DFT results

* methylated a-SiO₂ slab modeling SiOCH, bearing 2.8 Si-CH₃ groups and 1.4 OH groups per nm², reaction O-H* + AlMe2(OiPr) → O-AlMe(OiPr)* + CH4 (AlMe2(OiPr) = isopropoxodimethylaluminium), 1.45 nm² cell: r2SCAN+rVV10 (remark: one patch of a glass that a learned potential made; the slab may have a lower form) dTS(H–C) of the bond formed in the reaction 1.57 angstrom, dTS(Al–O) of the bond formed in the reaction 1.90 angstrom, dTS(O–H) of the bond cleaved in the reaction 1.12 angstrom, dTS(Al–C) of the bond cleaved in the reaction 2.09 angstrom, lower bound on the magnitude of the imaginary vibrational frequency at the transition state 804 cm-1
* amorphous HfO₂ with 6.7 OH/nm², reaction O-H* + AlMe3 → O-AlMe2* + CH4 (AlMe3 = trimethylaluminium), 1.19 nm² cell: r2SCAN+rVV10 (remark: one patch of a glass that a learned potential made) dTS(H–C) of the bond formed in the reaction 1.40 angstrom, dTS(Al–O) of the bond formed in the reaction 2.93 angstrom, dTS(O–H) of the bond cleaved in the reaction 1.23 angstrom, dTS(Al–C) of the bond cleaved in the reaction 2.14 angstrom, lower bound on the magnitude of the imaginary vibrational frequency at the transition state 962 cm-1, ZPE correction to ETS (reference: separated reactants) -0.01 eV